Simulation summary

r2SCAN predicts that Y₂O₂(CN₂) (P3̄m1, No. 164) has an electron DOS effective mass of 0.84 mₑ, a conduction-band effective DOS at 300 K of 1.9e+19 cm^-3, a splitting between the lowest and second-lowest conduction bands of 1.19 eV, a hole effective mass of 3.1 mₑ, a hole density-of-states effective mass of 8.6 mₑ and an effective density of states in the valence band at 300 K of 6.3e+20 cm^-3.

r2SCAN+rVV10 gives Ba₂CuAgN (P2₁/m, No. 11) an imaginary dielectric function ε2 (interband only) at 3 eV of 6.4 and an imaginary dielectric function ε2 (interband only) at 5 eV of 3.7.

r2SCAN gives Ba₂RhIr (Amm2, No. 38) a mean Bader charge on barium atoms of 1.15 e, a mean Bader charge on rhodium atoms of -1.02 e and a mean Bader charge on iridium atoms of -1.29 e.

r2SCAN gives rutile GeO₂ a Bader volume averaged over Ge sites of 6.0 Å3 and a Bader volume averaged over O sites of 11.0 Å3.

r2SCAN+rVV10 predicts that Na₂MnHf₂Se₆ (C2/m, No. 12) has a formation enthalpy of -1.4 eV/atom.

r2SCAN gives ScTa2Ru (Immm) an elastic stiffness C44 of 85.6 GPa, an elastic stiffness C55 of 92.4 GPa and an elastic stiffness C66 of 69.8 GPa.

r2SCAN+SOC gives LiLaTh2N4 (Cmcm) a hole-band spin splitting of 0.00 meV, a k-linear spin-splitting coefficient of the valence band of 0.00 eV Å, a conduction-band spin splitting Δc of 0.00 meV and a conduction-band spin-splitting coefficient α of 0.00 eV Å.

r2SCAN+U predicts that Li₂Fe₂NpO₆ (C2/m, No. 12) has an average volume per atom of 11 A^3/atom.

r2SCAN predicts that Ta2RuPt (P4/mmm) has a Ta 5d electron count per atom (filled states) of 3.9, a barycentre of the filled part of the Ta 5d band referenced to the Fermi energy of -2.70 eV, a Ru 4d electron count per atom (filled states) of 7.3, a barycentre of the filled part of the Ru 4d band referenced to the Fermi energy of -2.59 eV, a Pt 5d electron count per atom (filled states) of 8.7 and a barycentre of the filled part of the Pt 5d band referenced to the Fermi energy of -4.36 eV.

r2SCAN gives Bi₂MgTiO₆ (P2₁/c, No. 14) a formation enthalpy of -2.2 eV/atom.

r2SCAN+rVV10 gives CsCu3S2 (P-3m1) an elastic shear modulus of 10.4 GPa, a Young modulus of 26.9 GPa, a Poisson's ratio of 0.29, a mass density of 4.09 g cm⁻³, a B of 20.1 GPa and a universal elastic anisotropy (AU) of 6.5.

r2SCAN+rVV10 predicts that Ba₂MgBiAs (Cmc2₁, No. 36) has a valence-band separation Ev1 − Ev2 of 0.37 eV.

r2SCAN+U+rVV10 gives LiMnBr₄ (P2/m, No. 10) a Fermi-level density of states of 0.16 per eV per atom.

r2SCAN gives Sr2MgZn3In4 (P-4m2) a worst-axis resistivity scaling figure of merit ρ0 × λ of 20.4 ×10⁻¹⁶ Ω m².

r2SCAN+rVV10 shifted to the HSE06 gap gives VS2 (P63mc) an ordinary refractive index at 589 nm of 3.98 and a nc(589 nm) of 3.56.

r2SCAN predicts that LaCuSi (I4₁md, No. 109) has a compression modulus of 86 GPa.

r2SCAN+rVV10 gives Ba₂SiS (Cmcm, No. 63) an elastic stiffness C11 of 76.5 GPa, an elastic stiffness C12 of 30.2 GPa, an elastic stiffness C13 of 27.9 GPa, an elastic stiffness C22 of 57.8 GPa, an elastic stiffness C23 of 17.0 GPa and an elastic stiffness C33 of 70.5 GPa.

r2SCAN+U gives ZnMnAsO6 (P-31c) an average volume per atom of 10 A^3/atom.

r2SCAN predicts that Sr2MnPt3Sb4 (P-4m2) has a worst-axis resistivity scaling figure of merit ρ0 × λ of 61.5 ×10⁻¹⁶ Ω m² and a transport spin polarisation of 31 %.

r2SCAN predicts that FePtCu (P21/m) has a saturation magnetization of 1.00 T and a spin polarisation at the Fermi level of -37 %.

r2SCAN gives LaInF₆ (Fm3̄m, No. 225) a La 5d electron count per atom (filled states) of 0.8, an occupied La 5d band center relative to the valence band maximum of -1.36 eV, a La 4f electron count per atom (filled states) of 0.2, an occupied La 4f band center relative to the valence band maximum of -0.78 eV, an In 5s electron count per atom (filled states) of 0.4 and an occupied In 5s band center relative to the valence band maximum of -3.60 eV.

r2SCAN gives MnFe₃Al (P2₁/c, No. 14) a Mn-site Vzz of -2.28 ×10²¹ V/m², an EFG asymmetry parameter η at the Mn site of 0.38, a magnitude of e²qQ/h at the Mn site of 18.2 MHz, a highest zero-field quadrupole resonance frequency of the Mn nuclei of 5.32 MHz, an Al-site Vzz of 0.92 ×10²¹ V/m² and an EFG asymmetry parameter η at the Al site of 0.43.

r2SCAN gives Hf₃Al₂N (P4₁32, No. 213) an average volume per atom of 16 A^3/atom.

r2SCAN+rVV10 predicts that C₂₆H₃₄Ag₂N₁₀O₆ (P1̄, No. 2) has an electron DOS effective mass of 7.6 mₑ, a conduction-band effective DOS at 300 K of 5.3e+20 cm^-3, a splitting between the lowest and second-lowest conduction bands of 0.10 eV, a hole density-of-states effective mass of 15 mₑ, an effective density of states in the valence band at 300 K of 1.5e+21 cm^-3 and a valence-band separation Ev1 − Ev2 of 0.28 eV.